Sr2ZrHfO6 (strontium zirconium hafnium oxide) (P4/mmm, tetragonal) by DFT-r2SCAN (remark: doubtful) → hole effective mass (harmonic mean over directions) 1.312 m_e
NaRb3H4 (sodium rubidium hydride) (Pmmm, orthorhombic), +0.5% uniaxial strain along [010] by DFT-PBE → electron effective mass m* 0.49 m_e
CaMn2As2 (calcium manganese arsenide) (P-3m1, trigonal), +2% biaxial strain in the (0001) plane, other dimensions held by DFT-PBEsol (remark: doubtful) → density of states N(E) averaged over approximately EF ± 0.2 eV 0.209 states/eV per atom
Ga2AlAs3 (P3m1) by PBE+D3(BJ) → average volume per atom 23.1 A^3/atom